With HSE06 hybrid DFT, we obtain for Li on Zn's site next to N on O's site in InGaZnO4 in P2/m (Ga and Zn ordered in rows, charge -1, spin 1/2, on the O site with 2 Ga and 2 Zn at a mean 2.03 Å, about Cs symmetry, nucleus: Zn with 1 N at 1.96 Å and 3 O at 1.98 to 2.05 Å, 1.96 Å from the atom with the most spin) (remark: the isotropic part lacks core polarization) an isotropic ⁶⁷Zn hyperfine coupling a of -27.2 MHz and an axial ⁶⁷Zn hyperfine coupling b (A∥ = a + 2b) of -1.28 MHz.